Simulation summary

When a C atom (in C12H30HfN3; bonded to 2 H, N and C; one of 6 alike) of the adsorbed product of the step O-H* + Hf(NEt2)4 → O-Hf(NEt2)3* + HNEt2 on low-cristobalite SiO₂ (101) facet terminated by single silanols at 4.9/nm² (0.61 nm⁻² coverage) is calculated with r2SCAN ΔSCF on r2SCAN+rVV10 geometries (remark: not checked against measurements; the product may have lower forms), the core-level C 1s binding-energy shift (relative to C bonded to 2 H, N and C in gaseous Hf(NEt2)4) is -0.09 eV, the initial-state part of the C 1s shift (relative to C bonded to 2 H, N and C in gaseous Hf(NEt2)4) is 0.47 eV and the final-state (screening) part of the C 1s shift (relative to C bonded to 2 H, N and C in gaseous Hf(NEt2)4) is -0.56 eV.
When a C atom (bonded to 2 H, O and C) of intact adsorbed EtOH on hydroxylated monoclinic HfO₂(1̄11) surface (2.3 terminal OH/nm², 2.3 bridging OH/nm²) (0.76 nm⁻² coverage) is calculated with r2SCAN ΔSCF on r2SCAN+rVV10 geometries (remark: not checked against measurements), the core-level C 1s binding-energy shift (relative to C bonded to 2 H, O and C in gaseous EtOH) is -0.82 eV, the initial-state part of the C 1s shift (relative to C bonded to 2 H, O and C in gaseous EtOH) is 0.58 eV and the final-state (screening) part of the C 1s shift (relative to C bonded to 2 H, O and C in gaseous EtOH) is -1.40 eV.
We ran RPBE ΔSCF on r2SCAN+rVV10 geometries on a C atom (bonded to 3 H and C; C-C 1.52 Å) of intact adsorbed SiMe3(NEt2) on Ru(0001)-(2×2) with 0.25 ML of O in hcp sites (0.99 nm⁻² coverage) (remark: not checked against measurements; the hole is probably overscreened in this small cell) and found that its core-level C 1s binding-energy shift (relative to C bonded to 3 H and C in gaseous SiMe3(NEt2), after adding the adsorbate-free surface's work function) is -0.09 eV.
We ran r2SCAN ΔSCF on r2SCAN+rVV10 geometries on a C atom (bonded to 2 H, C and Al; C-C 1.54 Å, C-Al 1.99 Å; one of 2 alike) of intact adsorbed AlEt3 on amorphous Al₂O₃ with a surface OH density of 7.2 nm⁻² (0.90 nm⁻² coverage) (remark: not checked against measurements; one small patch, and a learned potential made the glass; the surface is metastable, as it has a lower form) and found that its binding-energy shift ΔE_B of the C 1s level relative to C with 2 H, C and Al as neighbors in gaseous Et3Al is -1.52 eV, its initial-state part of the C 1s shift (relative to C bonded to 2 H, C and Al in gaseous AlEt3) is -0.90 eV and its final-state (screening) part of the C 1s shift (relative to C bonded to 2 H, C and Al in gaseous AlEt3) is -0.62 eV.